Simulation summary

neutral Na atom interacting with a neutral Xe atom in vacuum, lowest electronic state found, the interaction energy over the bare nuclei's repulsion by scalar-relativistic r2SCAN (remark: not checked against measurements) → screening function φ(0.2 Å) 0.245, screening function φ(0.25 Å) 0.189, screening function φ(0.3 Å) 0.151, screening function φ(0.4 Å) 0.0995, screening function φ(0.45 Å) 0.0810, screening function φ(0.5 Å) 0.0668
pristine (110) facet of Mo, ordered monolayer of the sulfonic acid C12H26O3S (R-SO3H → RSO3* + ½ H2, R = dodecyl), 4.77 molecules per nm², 1 per cell by optB88-vdW on rev-vdW-DF2 geometries (remark: this kind of calculation missed its lab check; such changes were mostly too negative; noisy by about 0.05 eV) → work function change upon coating -3.06 eV